Calculated properties

interstitial carbon close to the interface of Al₂O₃ with the (0001) face of 4H-SiC, d = 4.4 Å on the 4H-SiC side of interface 1 with Al₂O₃, Si face (0001), bonding 1C+2Si (q = +2), 1C+3Si (q = -2) by hybrid DFT (HSE06) (remark: one site in one model; this method missed its lab check) → effective correlation energy U_eff at charge state +1 0.68 eV, effective correlation energy U_eff at charge state 0 0.64 eV, effective correlation energy U_eff at charge state -1 0.53 eV
O interstitial in amorphous Ga-Zn-O (Ga:Zn = 5:1), averaged over sites by HSE06 (relaxed in HSE06) (remark: a learned potential made the glass; not checked against measurements, and a related check on crystals missed) → effective U of the defect -0.73 eV
N vacancy near the interface of SiO2 on Si3N4 (model 2), site in the amorphous Si₃N₄ film, 4.9 Å off interface 2, CN = 3 (Si) by TASK (remark: one site in one model; not converged with the cell's size; the same calculation in HSE06 missed its lab check) → effective correlation energy U_eff at charge state 0 -0.63 eV, effective correlation energy U_eff at charge state -1 2.27 eV, effective correlation energy U_eff at charge state -2 -1.16 eV
interstitial-type H defect near the interface of an orthorhombic Hf₀.₅Zr₀.₅O₂(100) layer on non-crystalline Al₂O₃, 6.5 Å on the Hf₀.₅Zr₀.₅O₂ (orthorhombic) side of interface 1, bonded to 1 oxygen at charge +1 but to 1 hafnium and 1 zirconium at charge -1 by DFT (r2SCAN) (remark: one site in one model; the H stays a proton, with its electrons on the stack's own atoms; its depth differs with its charge; the same calculation in HSE06 missed its lab check) → effective correlation energy U_eff at charge state 0 -2.53 eV
W_Hf near the amorphous HfO₂/WSe₂ monolayer heterointerface, site in the amorphous HfO₂ film, 2.7 Å off interface 1, CN = 7 (O) by TASK (remark: one site in one model; the same calculation in HSE06 missed its lab check) → effective correlation energy U_eff at charge state +1 0.59 eV
interstitial oxygen in amorphous indium gallium zinc oxide (In:Ga:Zn = 5:1:6), at a site where it rests at charge 0 as a peroxide ion, with O bonded to In at 2.17 Å, Zn at 2.21 Å, In at 2.55 Å, and O bonded to In at 2.13 Å, In at 2.38 Å, In at 2.41 Å by hybrid DFT (HSE06) (remark: a learned potential made the glass; not checked against measurements, and a related check on crystals missed; a single hole may be bound too weakly; one site in one model; a lower form of another sort isn't counted) → effective U of the defect -1.30 eV
O_i near the a-Al₂O₃/bixbyite In₂O₃(001) interface, 0.0 Å into the amorphous Al2O3 from interface 2, bonded to 1 Al + 1 In + 1 O at charge +2, bonded to 4 In at charge -2 by hybrid DFT (HSE06) (remark: one site in one model; not converged with the cell's size; this method missed its lab check) → effective correlation energy U_eff at charge state +1 -0.58 eV
an O vacancy near the interface of amorphous Al2O3 on monolayer MoS2, 4.4 Å into the amorphous Al2O3 from interface 1, at a site bonded to 3 Al by TASK (remark: one site in one model; includes a wider rearrangement of the stack; not converged with the cell's size; a lower structure may be missing; the same calculation in HSE06 missed its lab check) → effective correlation energy U_eff at charge state +1 -0.10 eV
O at an interstitial site near the interface between the WS₂ monolayer and its amorphous HfO₂ overlayer, 0.1 Å into the monolayer WS2 from interface 1, bonded to 1 S at charge 0, bonded to 1 H + 1 Hf at charge -2 by HISS (remark: one site in one model; the defect moves or rebonds away from this site; the same calculation in HSE06 missed its lab check) → effective correlation energy U_eff at charge state -1 -1.79 eV
interstitial O near the HfO₂/Si(001) interface, 0.6 Å deep on the Si side of interface 2, lower Si(001)/HfO₂, 2 Si bonds at q = +2, 2 Si bonds at q = 0 by hybrid DFT (HSE06) (remark: one site in one model; this method missed its lab check) → effective correlation energy U_eff at charge state +1 -1.40 eV
O interstitial near the amorphous Al₂O₃/amorphous In₃GaZn₂O₈ interface, depth 2.6 Å in amorphous In₃GaZn₂O₈ measured from interface 2, bonds to 1 O and 1 Zn in the +1 charge state and to 1 Ga, 1 In and 1 Zn in the -2 state by TASK (remark: one site in one model; its depth differs with its charge; the same calculation in HSE06 missed its lab check) → effective correlation energy U_eff at charge state -1 0.00 eV
Si vacancy near the interface in a ZrO₂/SiO₂/Si(001) stack, on the Si side, 7.2 Å from interface 1 (SiO₂ on the top (001) face of Si), site with 4 Si nearest neighbors by TASK (remark: one site in one model; a nearby site is lower; a lower state of another sort isn't counted; the same calculation in HSE06 missed its lab check) → effective correlation energy U_eff at charge state +1 0.42 eV